Task: estimate the DFT-HSE06 result for N on O's site next to S on O's site in wurtzite ZnO (P63mc) (charge 0, spin 1/2, about Cs symmetry, nucleus: Zn with 2 O at 1.95 Å, 1 N at 1.98 Å and 1 S at 2.26 Å, 1.98 Å from the atom with the most spin) (remark: the isotropic part lacks core polarization).
Answer: smallest-magnitude principal value of the ⁶⁷Zn hyperfine tensor -5.44 MHz, intermediate-magnitude principal value of the ⁶⁷Zn hyperfine tensor -21.4 MHz and principal component of A(⁶⁷Zn) with the largest absolute value -27.8 MHz